Simulation summary

1. clean ruthenium (0001) surface, (cyclopentadienyl)tris(dimethylamido)hafnium adsorbed on a full inhibitor layer of 1,2,4-triazole (bound by triazole → C2H3N3*; 3.8 per nm²), 1.57 nm² surface unit cell, gas-phase pressure of 10 Pa: transition-state theory on optB88-vdW//r2SCAN+rVV10 (remark: not checked against measurements; with estimated vibrations) log10 of the equilibrium fractional coverage by the intact molecule, ignoring reactions (250 °C) -5.6
2. bare W(110), tetrakis(dimethylamido)hafnium adsorbed on a full inhibitor layer of CF3COOH (bound by CF3COOH → C2OF3* + O* + ½ H2; 3.4 per nm²), 1.48 nm² cell, gas at 10 Pa: transition-state theory on optB88-vdW//r2SCAN+rVV10 (remark: not checked against measurements; the adsorbed precursor is ionized, so this holds only at about one per cell; with estimated vibrations) log10 of the equilibrium fractional coverage by the intact molecule, ignoring reactions (250 °C) -1.8
3. OH-terminated amorphous SiO$_2$ (4.1 OH nm⁻²), MoCl5 adsorbed on a full inhibitor layer of HCOOH (bound by HCOOH + OH* → CHO2* + H2O; 4.1 per nm²), less one molecule per cell,, 1.45 nm² surface unit cell, gas-phase pressure of 10 Pa: transition-state theory on optB88-vdW//r2SCAN+rVV10 (remark: not checked against measurements; one patch of a glass that a learned potential made; the slab has a lower form; with estimated vibrations) log10 of the equilibrium fractional coverage by the intact molecule, ignoring reactions (400 °C) -6.1
4. OH-terminated amorphous Al$_2$O$_3$ (7.2 OH nm⁻²), bis(tert-butylimido)bis(dimethylamido)molybdenum adsorbed on a full inhibitor layer of ethanol (bound by EtOH + OH* → C2H5O* + H2O; 5.4 per nm²), 1.11 nm² surface unit cell, gas-phase pressure of 10 Pa: transition-state theory on ωB97M-V//r2SCAN+rVV10 (remark: not checked against measurements; crowded by its periodic images; one patch of a glass that a learned potential made; the slab has a lower form; with estimated vibrations) log10 of the equilibrium fractional coverage by the intact molecule, ignoring reactions (250 °C) -7.4
5. clean copper (111) surface, bis(ethylcyclopentadienyl)ruthenium adsorbed on a full inhibitor layer of HCOOH (bound by HCOOH → CHO2* + ½ H2; 6.7 per nm²), 1.48 nm² surface unit cell, gas-phase pressure of 10 Pa: transition-state theory on optB88-vdW//r2SCAN+rVV10 (remark: not checked against measurements; with estimated vibrations) log10 of the equilibrium fractional coverage by the intact molecule, ignoring reactions (250 °C) -4.1
6. clean (100)-oriented TiN surface, (benzene)(1,3-cyclohexadiene)ruthenium adsorbed on a full inhibitor layer of aniline (bound by aniline → C6H6N* + ½ H2; 4.5 per nm²), less one molecule per cell,, 1.78 nm² surface unit cell, gas-phase pressure of 10 Pa: transition-state theory on r2SCAN+rVV10 (remark: not checked against measurements; its electronic state is in doubt; with estimated vibrations) log10 of the equilibrium fractional coverage by the intact molecule, ignoring reactions (250 °C) -8.3
7. amorphous HfO2 with 6.7 OH per nm², tetrakis(tert-butoxo)hafnium adsorbed on a full inhibitor layer of (dimethylamino)trimethylsilane (bound by SiMe3(NMe2) + H* → SiC3H9* + C2H7N; 2.5 per nm²), less one molecule per cell,, 1.19 nm² cell, gas at 10 Pa: transition-state theory on r2SCAN+rVV10 (remark: not checked against measurements; crowded by its periodic images; one patch of a glass that a learned potential made; with estimated vibrations) log10 of the equilibrium fractional coverage by the intact molecule, ignoring reactions (250 °C) -5.7
8. Cu$_2$O(100) with bridging OH at an areal density of 5.6/nm², standing in for copper's native oxide, H2 adsorbed on a full inhibitor layer of acetic acid (bound by AcOH + OH* → C2H3O2* + H2O; 5.6 per nm²), 1.43 nm² surface unit cell, gas-phase pressure of 10 Pa: transition-state theory on r2SCAN+rVV10 (remark: this method missed its lab check on layers' densities and losses; the reference surface relaxed to a lower form) log10 of the equilibrium fractional coverage by the intact molecule, ignoring reactions (250 °C) -8.2
9. β-Si$_3$N$_4$(0001) with surface group densities of 6.0 nm⁻² (OH) and 6.0 nm⁻² (NH), (ethylcyclopentadienyl)(pyrrolyl)ruthenium adsorbed, 1.50 nm² surface unit cell, gas-phase pressure of 10 Pa: transition-state theory on rev-vdW-DF2//r2SCAN+rVV10 (remark: not checked against measurements; the slab has a lower form) log10 of the equilibrium fractional coverage by the intact molecule, ignoring reactions (250 °C) -5.6
10. clean cobalt (0001) surface, H2O adsorbed on a full inhibitor layer of bis(dimethylamino)dimethylsilane (bound by SiMe2(NMe2)2 → SiC6H17N2* + ½ H2; 0.7 per nm²), 1.47 nm² surface unit cell, gas-phase pressure of 10 Pa: transition-state theory on rev-vdW-DF2//r2SCAN+rVV10 (remark: r2SCAN+rVV10 missed its lab check on layers' densities and losses) log10 of the equilibrium fractional coverage by the intact molecule, ignoring reactions (250 °C) -7.5
11. OH-terminated amorphous TiO$_2$ (4.1 OH nm⁻²), tetrakis(dimethylamido)hafnium adsorbed on a full inhibitor layer of bis(dimethylamino)dimethylsilane (bound by SiMe2(NMe2)2 + H* → SiC4H12N* + C2H7N; 2.0 per nm²), 1.46 nm² surface unit cell, gas-phase pressure of 10 Pa: transition-state theory on optB88-vdW//r2SCAN+rVV10 (remark: not checked against measurements; one patch of a glass that a learned potential made; with estimated vibrations) log10 of the equilibrium fractional coverage by the intact molecule, ignoring reactions (250 °C) -4.9